First-principles data

| compound | symmetry | method | result | measured |
|---|---|---|---|---|
| (H₃O)UO₂(HSeO₃)(SeO₄) | P2₁/c | r2SCAN+rVV10 shifted to the HSE06 gap | refractive index at long wavelengths 1.75; electronic permittivity 3.06; refractive index at 589 nm 1.78; birefringence at long wavelengths 0.076; birefringence at 589 nm 0.083; Abbe number 38 | - |
| Rb₃LaF₆ | C2/m | r2SCAN shifted to the HSE06 gap | refractive index at long wavelengths 1.42; electronic permittivity 2.02; refractive index at 589 nm 1.43; birefringence at long wavelengths 0.005; birefringence at 589 nm 0.005; Abbe number 86 | - |
| ordered Rb₀.₂₅K₀.₅Li₀.₂₅Cl | Cmcm | r2SCAN+rVV10 shifted to the HSE06 gap | refractive index at long wavelengths 1.55; electronic permittivity 2.41; refractive index at 589 nm 1.57; birefringence at long wavelengths 0.003; birefringence at 589 nm 0.003; Abbe number 51 | - |
| NiAs-type MnTe | - | r2SCAN shifted to the HSE06 gap | refractive index at long wavelengths 3.27; electronic permittivity 10.7; refractive index at 589 nm 4.02; birefringence at long wavelengths 0.032; birefringence at 589 nm 0.054; onset of direct absorption at 1 per μm 2.20 eV | refractive index 3.26 (at 589 nm), electronic permittivity 11.5 (hexagonal, single crystal, 300 K, unpolarised light, Kramers-Kronig of IR reflectance) |
| RbYNiCl₆ | P312 | r2SCAN+U+rVV10 shifted to the HSE06 gap | refractive index at long wavelengths 1.67; electronic permittivity 2.80; refractive index at 589 nm 1.70; birefringence at long wavelengths 0.021; birefringence at 589 nm 0.024; Abbe number 39 | - |
| Pb₃Zn₃PoO₆(PO₄)₂ | P321 | r2SCAN shifted to the HSE06 gap | refractive index at long wavelengths 1.97; electronic permittivity 3.88; refractive index at 589 nm 2.03; birefringence at long wavelengths 0.010; birefringence at 589 nm 0.016; Abbe number 21 | - |
| Rb₂NaAgSe₂ | Ibam | r2SCAN+rVV10 shifted to the HSE06 gap | refractive index at long wavelengths 2.13; electronic permittivity 4.54; refractive index at 589 nm 2.32; birefringence at long wavelengths 0.016; birefringence at 589 nm 0.057; onset of direct absorption at 1 per μm 2.25 eV | - |
| AgNpBr5 | C2/c | r2SCAN+rVV10 shifted to the HSE06 gap | refractive index at long wavelengths 2.03; electronic permittivity 4.11; refractive index at 589 nm 2.16; birefringence at long wavelengths 0.083; birefringence at 589 nm 0.120; onset of direct absorption at 1 per μm 2.48 eV | - |
| TlLaW₂O₈ | C2/m | r2SCAN shifted to the HSE06 gap | refractive index at long wavelengths 2.17; electronic permittivity 4.72; refractive index at 589 nm 2.24; birefringence at long wavelengths 0.075; birefringence at 589 nm 0.093; Abbe number 24 | - |
| CsAg2F7 | C2/c | r2SCAN shifted to the HSE06 gap | refractive index at long wavelengths 1.73; electronic permittivity 2.98; refractive index at 589 nm 1.80; birefringence at long wavelengths 0.258; birefringence at 589 nm 0.288; Abbe number 12 | - |
| Cs₂Cd₂O₃ | P2₁/c | r2SCAN shifted to the HSE06 gap | refractive index at long wavelengths 2.02; electronic permittivity 4.09; refractive index at 589 nm 2.22; birefringence at long wavelengths 0.028; birefringence at 589 nm 0.077; onset of direct absorption at 1 per μm 2.20 eV | - |
| Cs₃PaU₂As₆ | C2/m | r2SCAN+rVV10 shifted to the HSE06 gap | refractive index at long wavelengths 3.16; electronic permittivity 9.98; refractive index at 589 nm 3.26; birefringence at long wavelengths 0.703; birefringence at 589 nm 0.219; onset of direct absorption at 1 per μm 1.44 eV | - |
| Ba₂BiNbO₆ | R3̄ | r2SCAN shifted to the HSE06 gap | refractive index at long wavelengths 2.26; electronic permittivity 5.10; refractive index at 589 nm 2.35; birefringence at long wavelengths 0.019; birefringence at 589 nm 0.014; Abbe number 17 | - |
| K₃USe₄ | P2/c | r2SCAN+rVV10 shifted to the HSE06 gap | refractive index at long wavelengths 2.24; electronic permittivity 5.01; refractive index at 589 nm 2.51; birefringence at long wavelengths 0.159; birefringence at 589 nm 0.293; onset of direct absorption at 1 per μm 2.36 eV | - |
| K2SrCdSb2 | Pmc21 | r2SCAN+rVV10 shifted to the HSE06 gap | refractive index at long wavelengths 3.01; electronic permittivity 9.05; refractive index at 589 nm 3.78; birefringence at long wavelengths 0.128; birefringence at 589 nm 0.431; onset of direct absorption at 1 per μm 1.02 eV | - |
| BeAl₂Po₄ | I4̄ | r2SCAN+rVV10 shifted to the HSE06 gap | refractive index at long wavelengths 3.05; electronic permittivity 9.32; refractive index at 589 nm 3.55; birefringence at long wavelengths 0.031; birefringence at 589 nm 0.012; onset of direct absorption at 1 per μm 1.67 eV | - |
| Li5CoF8 | Cmmm | r2SCAN+U shifted to the HSE06 gap | refractive index at long wavelengths 1.47; electronic permittivity 2.15; refractive index at 589 nm 1.48; birefringence at long wavelengths 0.020; birefringence at 589 nm 0.021; Abbe number 56 | - |
| AgS₂O₆Cl₂ | P1̄ | r2SCAN+rVV10 shifted to the HSE06 gap | refractive index at long wavelengths 1.81; electronic permittivity 3.26; refractive index at 589 nm 2.41; birefringence at long wavelengths 0.289; birefringence at 589 nm 1.429; onset of direct absorption at 1 per μm 2.18 eV | - |
| AgHgBr₃ | Cmc2₁ | r2SCAN+rVV10 shifted to the HSE06 gap | refractive index at long wavelengths 2.12; electronic permittivity 4.48; refractive index at 589 nm 2.23; birefringence at long wavelengths 0.123; birefringence at 589 nm 0.126; onset of direct absorption at 1 per μm 2.60 eV | - |
| K₂TmSbTe₄ | P2/m | r2SCAN+rVV10 shifted to the HSE06 gap | refractive index at long wavelengths 3.01; electronic permittivity 9.05; refractive index at 589 nm 3.97; birefringence at long wavelengths 0.410; birefringence at 589 nm 1.194; onset of direct absorption at 1 per μm 1.91 eV | - |
| PbP₇ | P2₁/c | r2SCAN shifted to the HSE06 gap | refractive index at long wavelengths 3.41; electronic permittivity 11.6; refractive index at 589 nm 4.27; birefringence at long wavelengths 0.158; birefringence at 589 nm 0.542; onset of direct absorption at 1 per μm 1.81 eV | - |
| Na2Cd2Se2S | C2/m | r2SCAN+rVV10 shifted to the HSE06 gap | refractive index at long wavelengths 2.24; electronic permittivity 5.04; refractive index at 589 nm 2.45; birefringence at long wavelengths 0.111; birefringence at 589 nm 0.101; onset of direct absorption at 1 per μm 2.28 eV | - |
| C₇H₁₀FN₃O₃S | P1̄ | r2SCAN+rVV10 shifted to the HSE06 gap | refractive index at long wavelengths 1.68; electronic permittivity 2.81; refractive index at 589 nm 1.71; birefringence at long wavelengths 0.185; birefringence at 589 nm 0.205; Abbe number 31 | - |
| CeTeI | Pmmn | r2SCAN+rVV10 shifted to the HSE06 gap | refractive index at long wavelengths 2.23; electronic permittivity 4.99; refractive index at 589 nm 2.35; birefringence at long wavelengths 0.149; birefringence at 589 nm 0.195; onset of direct absorption at 1 per μm 3.19 eV | - |
| VTc₂O₉ | Cmc2₁ | r2SCAN+rVV10 shifted to the HSE06 gap | refractive index at long wavelengths 2.33; electronic permittivity 5.43; refractive index at 589 nm 3.05; birefringence at long wavelengths 0.298; birefringence at 589 nm 1.688; onset of direct absorption at 1 per μm 2.16 eV | - |
| ternary skutterudite Ge₃Ir₂Se₃ | - | r2SCAN shifted to the HSE06 gap | refractive index at long wavelengths 3.55; electronic permittivity 12.6; refractive index at 589 nm 4.08; birefringence at long wavelengths 0.003; birefringence at 589 nm 0.024; onset of direct absorption at 1 per μm 1.52 eV | - |
| MnCr(PO₄)₂ | P2₁/m | r2SCAN+U shifted to the HSE06 gap | refractive index at long wavelengths 1.87; electronic permittivity 3.50; refractive index at 589 nm 1.93; birefringence at long wavelengths 0.167; birefringence at 589 nm 0.219; Abbe number 15 | - |
| ordered Ba₀.₂₅Sr₀.₅Ca₀.₂₅Te | P2/m | r2SCAN shifted to the HSE06 gap + spin-orbit coupling | refractive index at long wavelengths 2.36; electronic permittivity 5.58; refractive index at 589 nm 2.56; birefringence at long wavelengths 0.004; birefringence at 589 nm 0.010; onset of direct absorption at 1 per μm 2.73 eV | - |
| Nb₃Si(PO₄)₆ | R3 | r2SCAN shifted to the HSE06 gap | refractive index at long wavelengths 1.96; electronic permittivity 3.84; refractive index at 589 nm 1.57; birefringence at long wavelengths 0.232; birefringence at 589 nm 0.319; onset of direct absorption at 1 per μm 1.19 eV | - |
| Cs2LiV3F12 | R-3 | r2SCAN+U shifted to the HSE06 gap | refractive index at long wavelengths 1.53; electronic permittivity 2.33; refractive index at 589 nm 1.54; birefringence at long wavelengths 0.048; birefringence at 589 nm 0.045; Abbe number 37 | - |
| BiScGeO₅ | C2/c | r2SCAN shifted to the HSE06 gap + spin-orbit coupling | refractive index at long wavelengths 2.14; electronic permittivity 4.59; refractive index at 589 nm 2.22; birefringence at long wavelengths 0.046; birefringence at 589 nm 0.044; Abbe number 19 | - |
| C9H14CuF3O3S | P-1 | r2SCAN+rVV10 shifted to the HSE06 gap | refractive index at long wavelengths 1.59; electronic permittivity 2.54; refractive index at 589 nm 1.61; birefringence at long wavelengths 0.054; birefringence at 589 nm 0.062; Abbe number 52 | - |